crystal  space group  functional  remark  ΔH_mix relative to Ti4Ge2SnPb (P2/m) and Ti4Ge2AlPb (P2/m) [meV atom⁻¹]
Ti8Ge4AlSnPb2  C2/m  AM05  doubtful: it includes the strain energy of another functional's geometry  -2.762